Computed values

trigonal Cu₂Al₃ [P3̄m1, #164]
functional: PET-OMAD-S (machine-learned potential)
stiffness matrix element C44: 40.50 GPa
Hill-averaged Poisson ratio: 0.314
polycrystalline longitudinal sound velocity: 5.895 km s⁻¹
transverse wave speed c_T in a polycrystalline solid: 3.067 km s⁻¹
Debye temperature Θ_D from the average sound velocity: 419.1 K

rutile HfO₂ [P4₂/mnm, #136]
functional: PBEsol
stiffness matrix element C44: 105.1 GPa
frequency of the highest optical mode at Γ in the computed cell: 799.0 cm^-1
Hill-averaged Poisson ratio: 0.300
experiment: HfO2 (phase not stated): Poisson's ratio = 0.25 (bulk value)

tetragonal ordered Zn₂BiI₀.₅Br₀.₅ [I4̄, #82]
functional: PET-OMAD-S (machine-learned potential)
stiffness matrix element C44: 11.23 GPa
Hill-averaged Poisson ratio: 0.348
polycrystalline longitudinal sound velocity: 2.639 km s⁻¹
transverse wave speed c_T in a polycrystalline solid: 1.275 km s⁻¹
Debye temperature Θ_D from the average sound velocity: 136.7 K

trigonal CsLaSe₂O₈ [P3̄m1, #164]
functional: PBEsol
stiffness matrix element C44: 9.24 GPa
polycrystalline longitudinal sound velocity: 2.837 km s⁻¹

CdInAsS [R3m]
functional: PET-MAD-S 1.6 (machine-learned potential)
stiffness matrix element C44: 17.45 GPa
Hill-averaged Poisson ratio: 0.341
polycrystalline longitudinal sound velocity: 4.024 km s⁻¹
transverse wave speed c_T in a polycrystalline solid: 1.979 km s⁻¹
Debye temperature Θ_D from the average sound velocity: 220.5 K

trigonal MgZn₅S₅Se [P3m1, #156]
functional: PET-MAD-S 1.6 (machine-learned potential)
stiffness matrix element C44: 25.35 GPa
Hill-averaged Poisson ratio: 0.310
polycrystalline longitudinal sound velocity: 5.255 km s⁻¹
transverse wave speed c_T in a polycrystalline solid: 2.760 km s⁻¹
Debye temperature Θ_D from the average sound velocity: 335.2 K

rhombohedral ordered Sn₀.₅Si₀.₅Pb [R3m, #160]
functional: PET-OMat-S (machine-learned potential)
stiffness matrix element C44: 13.70 GPa
frequency of the highest optical mode at Γ in the computed cell: 269.6 cm^-1
Hill-averaged Poisson ratio: 0.318
polycrystalline longitudinal sound velocity: 2.914 km s⁻¹
transverse wave speed c_T in a polycrystalline solid: 1.505 km s⁻¹
Debye temperature Θ_D from the average sound velocity: 152.7 K

tetragonal LaTi₂SnC [P4/mmm, #123]
functional: PET-OMat-S (machine-learned potential)
stiffness matrix element C44: 25.11 GPa
Hill-averaged Poisson ratio: 0.284
polycrystalline longitudinal sound velocity: 5.039 km s⁻¹
transverse wave speed c_T in a polycrystalline solid: 2.769 km s⁻¹
Debye temperature Θ_D from the average sound velocity: 338.7 K

tetragonal Ag₂ZnSn [I4̄m2, #119]
functional: MACE-MPA-0 (machine-learned potential)
stiffness matrix element C44: 6.58 GPa
Hill-averaged Poisson ratio: 0.439
polycrystalline longitudinal sound velocity: 2.898 km s⁻¹
transverse wave speed c_T in a polycrystalline solid: 0.958 km s⁻¹
Debye temperature Θ_D from the average sound velocity: 121.3 K

VNb5N6 [P-62m]
functional: PET-OMat-S (machine-learned potential)
stiffness matrix element C44: 169.4 GPa
Hill-averaged Poisson ratio: 0.277
polycrystalline longitudinal sound velocity: 8.351 km s⁻¹
transverse wave speed c_T in a polycrystalline solid: 4.641 km s⁻¹
Debye temperature Θ_D from the average sound velocity: 701.2 K

hexagonal Hg₃STe₂ [P6₃mc, #186]
functional: Stillinger-Weber (force field)
stiffness matrix element C44: 14.79 GPa
Hill-averaged Poisson ratio: 0.351
polycrystalline longitudinal sound velocity: 2.951 km s⁻¹
transverse wave speed c_T in a polycrystalline solid: 1.413 km s⁻¹
Debye temperature Θ_D from the average sound velocity: 151.4 K

tetragonal Cd₂SnPbAs₄ [I4̄2m, #121]
functional: PET-MAD-S 1.6 (machine-learned potential)
stiffness matrix element C44: 30.18 GPa
Hill-averaged Poisson ratio: 0.319
polycrystalline longitudinal sound velocity: 3.660 km s⁻¹
transverse wave speed c_T in a polycrystalline solid: 1.888 km s⁻¹
Debye temperature Θ_D from the average sound velocity: 204.6 K

rhombohedral LiRhSe₂ [R3m, #160]
functional: PET-MAD-S 1.6+D3(BJ) (machine-learned potential)
stiffness matrix element C44: 1.60 GPa
Hill-averaged Poisson ratio: 0.399

trigonal CaYCu₂Ge₂ [P3̄m1, #164]
functional: PET-OMat-S (machine-learned potential)
stiffness matrix element C44: 41.80 GPa
Hill-averaged Poisson ratio: 0.251
polycrystalline longitudinal sound velocity: 4.601 km s⁻¹
transverse wave speed c_T in a polycrystalline solid: 2.653 km s⁻¹
Debye temperature Θ_D from the average sound velocity: 324.0 K

Zn2SnS4 [I-42m]
functional: LDA
stiffness matrix element C44: 39.87 GPa
frequency of the highest optical mode at Γ in the computed cell: 344.4 cm^-1
Hill-averaged Poisson ratio: 0.254
polycrystalline longitudinal sound velocity: 4.430 km s⁻¹
transverse wave speed c_T in a polycrystalline solid: 2.544 km s⁻¹
Debye temperature Θ_D from the average sound velocity: 305.3 K

tetragonal SrNiGeN [P4/nmm, #129]
functional: PBEsol
stiffness matrix element C44: 42.40 GPa
Hill-averaged Poisson ratio: 0.294
polycrystalline longitudinal sound velocity: 5.320 km s⁻¹
transverse wave speed c_T in a polycrystalline solid: 2.873 km s⁻¹
Debye temperature Θ_D from the average sound velocity: 379.3 K

CaOs2As2 [I4/mmm]
functional: PET-OMat-S (machine-learned potential)
stiffness matrix element C44: 37.77 GPa
Hill-averaged Poisson ratio: 0.257
polycrystalline longitudinal sound velocity: 3.781 km s⁻¹
transverse wave speed c_T in a polycrystalline solid: 2.164 km s⁻¹
Debye temperature Θ_D from the average sound velocity: 269.4 K

C2V3Mo [P-3m1]
functional: PET-OMat-S (machine-learned potential)
stiffness matrix element C44: 68.99 GPa
frequency of the highest optical mode at Γ in the computed cell: 753.2 cm^-1
mixing enthalpy with respect to P3̄m1 CV₂ and P3̄m1 CMo₂: -7.240 meV atom⁻¹
Hill-averaged Poisson ratio: 0.306
polycrystalline longitudinal sound velocity: 7.206 km s⁻¹
transverse wave speed c_T in a polycrystalline solid: 3.811 km s⁻¹

rhombohedral LiInS₂ [R3m, #160]
functional: PET-OMat-S (machine-learned potential)
stiffness matrix element C44: 11.08 GPa
Hill-averaged Poisson ratio: 0.296
polycrystalline longitudinal sound velocity: 3.985 km s⁻¹
transverse wave speed c_T in a polycrystalline solid: 2.147 km s⁻¹
Debye temperature Θ_D from the average sound velocity: 249.3 K

hexagonal La₂YLuO₆ [P6̄m2, #187]
functional: SevenNet-l3i5+D3(BJ) (machine-learned potential)
stiffness matrix element C44: 27.46 GPa
frequency of the highest optical mode at Γ in the computed cell: 638.0 cm^-1
Hill-averaged Poisson ratio: 0.344
polycrystalline longitudinal sound velocity: 5.236 km s⁻¹
transverse wave speed c_T in a polycrystalline solid: 2.553 km s⁻¹
Debye temperature Θ_D from the average sound velocity: 314.8 K

trigonal SrYZn₂Si₂ [P3̄m1, #164]
functional: MACE-MPA-0 (machine-learned potential)
stiffness matrix element C44: 41.38 GPa
Hill-averaged Poisson ratio: 0.212
polycrystalline longitudinal sound velocity: 5.185 km s⁻¹
transverse wave speed c_T in a polycrystalline solid: 3.135 km s⁻¹
Debye temperature Θ_D from the average sound velocity: 369.8 K

trigonal Ta₃W₂Ti [P3m1, #156]
functional: EAM (force field)
stiffness matrix element C44: 72.80 GPa
Hill-averaged Poisson ratio: 0.316
polycrystalline longitudinal sound velocity: 4.489 km s⁻¹
transverse wave speed c_T in a polycrystalline solid: 2.330 km s⁻¹
Debye temperature Θ_D from the average sound velocity: 300.9 K

TaAu2 [P63/mmc]
functional: PET-OMat-S (machine-learned potential)
stiffness matrix element C44: 28.08 GPa
Hill-averaged Poisson ratio: 0.390
polycrystalline longitudinal sound velocity: 3.729 km s⁻¹
transverse wave speed c_T in a polycrystalline solid: 1.586 km s⁻¹
Debye temperature Θ_D from the average sound velocity: 203.9 K

tetragonal HfRuTiSi₂ [I4̄m2, #119]
functional: MACE-MPA-0 (machine-learned potential)
stiffness matrix element C44: 83.74 GPa
Hill-averaged Poisson ratio: 0.350
polycrystalline longitudinal sound velocity: 5.451 km s⁻¹
transverse wave speed c_T in a polycrystalline solid: 2.619 km s⁻¹
Debye temperature Θ_D from the average sound velocity: 351.6 K